formula, case, functional, remark, theoretical tensile strength change compared with the solute-free boundary [%]
fcc Cu Σ5(310)[001] symmetric tilt grain boundary with substitutional Ag, "0 K tensile test normal to the grain boundary with no lateral cell relaxation, one Ag atom for every 0.20 nm² of boundary, 40-site bicrystal model measuring 3.6 Å in its narrowest direction with a boundary every 12 Å", DFT-PBEsol, not checked against measurements; too small to tell from the scatter between runs, -3.5